Simulation summary

Q: What does DFT-r2SCAN give for HfO₄Si (P2)?
A: The ⟨d⟩ from the Hf site to its 4 NNs is 1.966 Å.